Calculated properties

Task: estimate the r2SCAN result for the BaTiNiAs₂ (100) surface (I4̄m2, No. 119) (6.0 Å slab).
Answer: largest spin moment on one atom 0.633 μB

Task: estimate the PET-MAD-S 1.6 (machine-learned potential) result for ordered Rb₀.₅Na₀.₅PbSb₀.₅As₀.₅ (Cm, No. 8).
Answer: transverse speed of sound in a polycrystal 1.508 km/s and elastic Debye temperature 153.6 K